First-principles data

beta-silicon nitride (P63/m, No. 176), Ge-on-N substitution (Ge_N), N site, CN = 3 (Si), d_avg = 1.73 Å, M = 1 μB (q = +2), 0 μB (q = +1) by DD-r2SCAN (remark: one charge is never the lowest (negative U); such values missed their lab check) => PL FWHM (0 K, electron capture, initial charge +2) 0.65 eV